RPBE//rev-vdW-DF2 gives CHOH adsorbed on the (0001) surface of ruthenium precovered with 1.3 hfac per nm² (1.59 nm² cell, hfac: hexafluoroacetylacetonate) (remark: the same calculation in rev-vdW-DF2 missed its lab check on clean surfaces) a formation energy (against CH4(g), H2O(g) and H2(g)) of 1.90 eV.
r²SCAN molecular dynamics gives a recoiling Si atom in Si2N2O (sinoite structure, axes c < b < a, bonded to 3 N and 1 O, 200-atom cell at 0 K, kicked about 3° off [-100], 15° from pointing at a bonded neighbour, on a line that passes 0.2 Å from the Si atom 3.1 Å ahead, one trajectory after a recoil of 27.1 eV) a number of vacant N sites left of 0.00, a number of vacant O sites left of 1, a number of vacant Si sites left of 0.00, a number of atoms left out of place (interstitial, shifted or on another element's site) of 1, a number of atoms that took a like atom's site of 0.00 and a final distance of the struck atom from its site of 0.5 Å.
r²SCAN on HSE06 geometries predicts that interstitial platinum in wurtzite gallium(III) nitride (charge +1, spin 1/2, about C1 symmetry, nucleus: Ga with 4 N at 1.90 to 1.95 Å, 3.63 Å from the atom with the most spin) (remark: the isotropic part lacks core polarization; in a test radical the isotropic part was over 25% off the all-electron value) has an isotropic ⁶⁹Ga hyperfine coupling a of -24.6 MHz and an axial ⁶⁹Ga hyperfine coupling b (A∥ = a + 2b) of 1.32 MHz.
PBEsol predicts that a 2-atom Pt cluster on β-Si3N4(10-10) with 4.5 NH2 and 4.5 NH per nm² (lowest form found, unreacted with the surface) (remark: the same calculation in r2SCAN+rVV10 missed its lab check; an atom lies within the surface; may include a change of the surface itself; a lower flat form between the capping groups may have been missed) has a binding energy per atom against isolated adatoms (positive if bound) of 0.21 eV and an energy to detach one atom as an isolated adatom of 0.43 eV.
ωB97M-V/SMD//B3LYP-D4 gives the SiF3-NHSiH3 + H2O reaction in aqueous solution (Si–N cleavage, silicon nitride cluster model) (no further explicit waters, etchant at 1 mol/L, associative path) (remark: this method missed its lab check; ωB97M-V's Si-N barriers are far below those from measured etch rates) a Gibbs energy barrier at 25 °C (largest rise from the reactants or any minimum reached first) of 105.2 kJ/mol and a log10 of the Eyring rate per bond in s⁻¹ (25 °C, in pure water) of -5.6.
LAK with a full core hole on r²SCAN geometries gives the O atom (of those within 4 Å) whose 1s level changes most at an O vacancy (charge +2) in amorphous In-Ga-Zn-O (In:Ga:Zn = 3:1:2) (remark: such values missed their lab check; a learned potential made the glass; some sites aren't minima in HSE06; some sites include a lasting rearrangement of the glass) an onset of the O K-edge absorption (where the cross-section reaches 0.25 Mb, with 1 eV broadening, calibrated to ZnO's measured peak, mean over the 3 sites where it's bonded to 3 In) of 530.63 eV, an onset of the O K-edge absorption (where the cross-section reaches 0.25 Mb, with 1 eV broadening, calibrated to ZnO's measured peak, mean over the 3 sites where it's bonded to 1 In, 1 Ga and 1 Zn) of 531.75 eV, a centroid of the O K-edge absorption (over 528 to 548 eV, with 1 eV broadening, calibrated to ZnO's measured peak, mean over 29 sites) of 538.35 eV, a centroid of the O K-edge absorption (over 528 to 548 eV, with 1 eV broadening, calibrated to ZnO's measured peak, lowest of 29 sites) of 537.77 eV, a centroid of the O K-edge absorption (over 528 to 548 eV, with 1 eV broadening, calibrated to ZnO's measured peak, highest of 29 sites) of 538.91 eV and a scatter (1σ) of the centroid of the O K-edge absorption (over 29 sites) of 0.25 eV.
harmonic transition-state theory on RPBE//rev-vdW-DF2 gives the reaction Al(Cp)* → Al* + (Cp)* on Al/Cu-terminated η2-CuAl(001) (axes b < c < a) (remark: only an estimate, as no saddle converged) a log10 of the forward rate constant in s⁻¹ (200 °C) of 7.4, a log10 of the forward rate constant in s⁻¹ (300 °C) of 8.1, a log10 of the forward rate constant in s⁻¹ (400 °C) of 8.6, a log10 of the backward rate constant in s⁻¹ (300 °C, per site at unit coverages) of 8.7 and a log10 of the reaction probability per collision from the gas (300 °C) of -0.9.
LAK on r²SCAN geometries predicts that a Zn atom (bonded to 4 O; 3.78 Å from the defect) at an O vacancy with one H 3.4 Å away (charge -1; as H on metal; the missing O was bonded to 4 Zn; the metals nearest to the vacant site are In at 1.8 Å, Zn at 1.9 Å, Zn at 1.9 Å, Zn at 2.7 Å and Zn at 3.1 Å) in amorphous oxide of In and Zn in the atomic ratio 1:3 (remark: such values missed their lab check; a learned potential made the glass; it may ionize in a larger cell; metals trap two of the electrons, and in HSE06 such forms are almost never as stable as charge +1; the sign means little, as η is near 1) has a quadrupole coupling C_Q of ⁶⁷Zn of 12.8 MHz.
binary-encounter-Bethe (BEB) theory on G0W0 levels//ωB97X-D3(BJ) predicts that gaseous Te(CF3)2 (name: bis(trifluoromethyl)tellurium) (remark: not checked against measurements) has an electron-impact ionization rate coefficient (Maxwellian electrons, kT = 2 eV) of 2.6e-16 m³/s, an electron-impact ionization rate coefficient (Maxwellian electrons, kT = 3 eV) of 2e-15 m³/s, an electron-impact ionization rate coefficient (Maxwellian electrons, kT = 5 eV) of 1.3e-14 m³/s and an electron-impact ionization rate coefficient (Maxwellian electrons, kT = 10 eV) of 7.6e-14 m³/s.
HSE06 on r²SCAN geometries gives an O atom (bonded to 1 Ga and 2 Zn; 3.78 Å from the defect) at interstitial H (charge -1; as H on metal; nearest metals Zn at 1.6 Å, Zn at 1.7 Å, Zn at 2.7 Å, Zn at 2.9 Å and Zn at 3.0 Å) in amorphous oxide of Ga and Zn in the atomic ratio 1:5 (remark: such values missed their lab check; a learned potential made the glass; usually not the lowest form at this charge; includes a lasting rearrangement of the glass) a quadrupole coupling C_Q of ¹⁷O of 5.56 MHz.
r2SCAN predicts that polar orthorhombic (Pca21) HfO2 with S on 6.25% of the anion sites (stress-free, Hf32O60S4 cell, single domain, axis 1 the long one and 3 along the polarization as counted from fluorite) (remark: not checked against measurements) has an elastic constant C44 of 60 GPa, an elastic constant C55 of 89 GPa and an elastic constant C66 of 125 GPa.
r²SCAN+rVV10 predicts that the reaction P-O + CH3OH → P-OCH3 + H-O of one molecule with one P-O bond in phosphosilicate glass with one P to eight Si (modelled as Si32P4O74) (at one 1.56 Å bond picked as typical, with the attacked P bonded to 4 O, and the leaving O to 1 P and 1 Si at an angle of 124° to the bond) (remark: this method missed its lab check on reaction energies; the glass is a bond-switching model; the search may have missed a lower form) has a free energy of reaction (each gas at 1 bar, 25 °C) of 1.81 eV, a free energy of reaction (each gas at 1 bar, 400 °C) of 2.47 eV and a free energy of reaction (each gas at 1 bar, 900 °C) of 3.31 eV.
transition-state theory with Eckart tunneling on CCSD(T)//ωB97X-D3(BJ) predicts that the gas-phase reaction BCl3 + HBr → BBrCl2 + HCl (remark: the same calculation in ωB97M-V missed its lab check on rates; its basis overbinds saddles with such heavy atoms, so the barrier is probably too low) has a log10 of the rate constant in cm³ molecule⁻¹ s⁻¹ (100 °C, high-pressure limit) of -27.0, a log10 of the rate constant in cm³ molecule⁻¹ s⁻¹ (200 °C, high-pressure limit) of -24.0, a log10 of the rate constant in cm³ molecule⁻¹ s⁻¹ (300 °C, high-pressure limit) of -22.0 and a log10 of the rate constant in cm³ molecule⁻¹ s⁻¹ (400 °C, high-pressure limit) of -20.5.
rev-vdW-DF2//r²SCAN+rVV10 gives the etch step (*Ge)2GeBr2 + H2O(g) → (*Ge)GeBr2(OH) + *GeH (H2O breaking the Ge-Ge back bond; once the site has reacted with 1 Br2) on Br-Ge(100) surface (2×1, 1 Br on each dimer atom) (1.28 nm² cell) (remark: r2SCAN+rVV10 missed its lab check on barriers; a higher saddle may lie on the way; includes the strain of a crowded layer; one ligand starts as a bridge to another atom; other bonds change too; the saddle covers only a later part of the step) an activation barrier (from the adsorbed state) of 0.68 eV, a transition-state energy (relative to the separated reactants) of 0.40 eV and an overall barrier (largest rise from any state to a later one) of 0.68 eV.
PBEsol gives Ni diffusion along the Σ3 (112)[1-10] symmetric tilt grain boundary in fcc Al (remark: the same calculation in r2SCAN missed its lab check) a migration barrier of the pair of substitutional Ni and a vacancy on Al sites (along [1-10]) of 1.04 eV, a migration barrier of the pair of substitutional Ni and a vacancy on Al sites (along [11-1]) of 1.32 eV and a migration barrier of the Ni interstitial or interstitialcy (along [1-10]) of 0.73 eV.
HSE06 ΔSCF on r²SCAN+rVV10 geometries gives a Zn atom (in C2H5Zn; bonded to C, and to 3 O of the surface) of the adsorbed product of the step O-H* + ZnEt2 → O-ZnEt* + C2H6 on hydroxyl-covered hexagonal La2O3(0001) bearing 10.0 OH groups per square nanometer (coverage 0.83 per nm²) (remark: not checked against measurements; one of several forms of this termination; the surface is metastable, as it has a lower form; the product may have lower forms; a little less sure, as it converged slowly) a core-level Zn 2p3/2 binding-energy shift (relative to Zn bonded to 2 C in gaseous ZnEt2) of -3.43 eV.